Calculated properties

We ran MACE-MPA-0 (machine-learned potential) on Ga₂NP (P3m1) (remark: doubtful: it includes the strain energy of another functional's geometry) and found that its formation energy is 0.01 eV per atom.
When Sr2ZrVO6 (P4/mmm) is calculated with DFT (PBEsol), the density of states at the Fermi level is 0.266 states/eV per atom, the spin polarisation near the Fermi level is 99.81 % and the largest spin moment on one atom is 0.909 μB.